{"compound": "BH2/Ru(10-15)", "method": "rev-vdW-DF2", "nearest-neighbour B_ads–Ru_surf distance [Å]": 2.15, "nearest-neighbour H_ads–Ru_surf distance [Å]": 1.89, "longest B-H bond length in the adsorbate [Å]": 1.35}
{"compound": "adsorbed BF3 on clean RuAl(110)", "system": "associative (non-dissociative) adsorption at 1.00 nm⁻²", "method": "rev-vdW-DF2", "shortest interfacial B-Ru bond, adsorbate B to substrate Ru [Å]": 2.47}